DFT results

r2SCAN+rVV10 run on (10-12) Ta2Mo3Si surface [#194] finished: surface energy γ = 3.14 J/m^2
r2SCAN meta-GGA run on (210) AuCdSb surface [#216] finished: surface energy γ = 0.55 J/m^2
r2SCAN+rVV10 run on (210) In32CP31 surface [#215] finished: surface energy γ = 1.09 J/m^2
r2SCAN meta-GGA run on Cu2CdGeTe2S2 [C2], (001) surface finished: surface energy γ = 0.40 J/m^2
r2SCAN+rVV10 run on (010) Ga3BN4 surface [#8] finished: surface energy γ = 1.62 J/m^2
r2SCAN meta-GGA run on (100) La16VSi11 surface [#81] (remark: perhaps lowered by a distortion) finished: surface energy γ = 0.85 J/m^2
r2SCAN+rVV10 run on (010) SnC6P2H18Cl4 surface [#14] finished: surface energy γ = 0.16 J/m^2
r2SCAN meta-GGA run on (001) Y4Ga2O9 surface [#14] finished: surface energy γ = 1.32 J/m^2
r2SCAN meta-GGA run on (102) BaZnBi2 surface [#139] finished: surface energy γ = 0.44 J/m^2
r2SCAN meta-GGA run on (11-26) ordered Ga0.5Al1.5O3 surface [#148] finished: surface energy γ = 1.77 J/m^2
r2SCAN meta-GGA run on BaNi3As2 [C2/m], (111) surface, no spin finished: surface energy γ = 0.82 J/m^2
r2SCAN+rVV10 run on (01-12) RbSbTe2 surface [#166] finished: surface energy γ = 0.32 J/m^2
r2SCAN meta-GGA run on epsilon1-Cu3Ge [Pmmn], (021) surface finished: surface energy γ = 1.06 J/m^2
r2SCAN+rVV10 run on (110) chalcopyrite MgGeSb2 surface finished: surface energy γ = 0.63 J/m^2
r2SCAN meta-GGA run on (331) NiZnSn surface [#216], no spin finished: surface energy γ = 1.18 J/m^2
DFT (PBEsol) run on (201) TaRh surface [#123] finished: surface energy γ = 2.94 J/m^2
r2SCAN+rVV10 run on (112) BeGeSb2 surface [#122] (remark: may be polar) finished: surface energy γ = 0.88 J/m^2
r2SCAN meta-GGA run on (001) Ba3Hf2O7 surface [#139] finished: surface energy γ = 0.57 J/m^2
r2SCAN meta-GGA run on (210) Y3Pt5Cu2 surface [#127] finished: surface energy γ = 1.54 J/m^2
r2SCAN meta-GGA run on (201) PrPdSb2 surface [#129] finished: surface energy γ = 0.83 J/m^2
r2SCAN+U+rVV10 run on (110) pyrochlore Lu2V2O7 surface finished: surface energy γ = 1.53 J/m^2
r2SCAN+rVV10 run on (10-11) Ti5Sn2N3 surface [#166] finished: surface energy γ = 1.67 J/m^2
r2SCAN meta-GGA run on (101) Y2AgSe surface [#63] finished: surface energy γ = 0.82 J/m^2
r2SCAN meta-GGA run on (221) Co3Pt5 surface [#65] finished: surface energy γ = 1.74 J/m^2
r2SCAN+rVV10 run on (100) chalcopyrite AuInTe2 surface (remark: perhaps lowered by a distortion) finished: surface energy γ = 0.31 J/m^2
r2SCAN meta-GGA run on (001) LiSr2Nb3O10 surface [#119] (remark: may be polar) finished: surface energy γ = 1.18 J/m^2
r2SCAN meta-GGA run on Mg13Ag3 [P-6m2], (001) surface finished: surface energy γ = 0.77 J/m^2
r2SCAN+rVV10 run on Hf6Cu7Zn16 [Fm-3m], (111) surface finished: surface energy γ = 1.94 J/m^2
r2SCAN+rVV10 run on (11-20) Hg3In2Se6 surface [#146] finished: surface energy γ = 0.36 J/m^2
r2SCAN+rVV10 run on (101) ScZr2Sb surface [#131] finished: surface energy γ = 1.44 J/m^2
r2SCAN+U+rVV10 run on (13-2) Hf2WO6 surface [#12] finished: surface energy γ = 1.36 J/m^2
r2SCAN meta-GGA run on BaPdBi [Pnma], (101) surface finished: surface energy γ = 0.38 J/m^2